Simulation summary

Crystal, Case, Method, Remark, Result
"thermal ALD of CoSi2 on Si-terminated CoSi2(111) from Co(Me-amd)2, then SiH4, then H2", "doses: 10 Pa for 2 s then 100 Pa for 10 s then 100 Pa for 10 s, with 5 s purges, Me-amd: N,N'-dimethylacetamidinate", a mean-field microkinetic model on rev-vdW-DF2 (worse than guessing on published processes), "this model missed its lab check; growth from the precursor alone may be false; the precursor already loosens a ligand as it lands; the model has no sink for the precursor's carbon, so any that stays limits growth; self-limited growth, with solid SiC favoured; the amount may depend on the film's assumed reach", net Co growth per cycle (200 °C) 21 atoms/nm²; net Si growth per cycle (200 °C) 42 atoms/nm²
"thermal ABC-type ALD of CoSi (A = Co2(CO)8, B = Si2Cl6, C = H2) on Co/Si-terminated CoSi(100)", "doses: 10 Pa for 2 s then 100 Pa for 10 s then 100 Pa for 10 s, with 5 s purges", a mean-field microkinetic model on optB88-vdW//rev-vdW-DF2 (worse than guessing on published processes), "this model missed its lab check; growth from the precursor alone may be false; the model has no sink for the precursor's carbon, so any that stays limits growth; unlimited, CVD-like growth from an endless supply of gas, off the film's composition, with solid C favoured", net Co growth per cycle (300 °C) 4800 atoms/nm²; net Si growth per cycle (300 °C) 2.5 atoms/nm²; net Co growth per cycle (400 °C) 160000 atoms/nm²; net Si growth per cycle (400 °C) 2.0 atoms/nm²